Simulation summary

SCAN run on VRe (space group Imma, orthorhombic) finished: D(E) averaged from about 0.2 eV below to about 0.2 eV above E_F = 0.484 states/eV per atom, mean carrier speed at the Fermi energy = 6.048 10⁵ m/s
DFT-PBEsol run on Pd3Al (space group I4/mmm) finished: D(E) averaged from about 0.2 eV below to about 0.2 eV above E_F = 0.501 states/eV per atom, mean carrier speed at the Fermi energy = 4.938 10⁵ m/s, energy relative to the Pm3̄m phase = 4.22 meV per atom
DFT (LDA) run on NbMoS4 (space group R3m), +1.5% shear strain between [11-20] and [1-100] finished: D(E) averaged from about 0.2 eV below to about 0.2 eV above E_F = 0.449 states/eV per atom
DFT-PBEsol run on MoCr₂Ge (space group Ama2, orthorhombic), (010) biaxial strain, ε_∥ = -3%, ε_⊥ = 0 finished: D(E) averaged from about 0.2 eV below to about 0.2 eV above E_F = 0.650 states/eV per atom, E(ε) − E(0) = 46.97 meV per atom, ⟨σ_∥⟩ (tension positive) = -20.88 GPa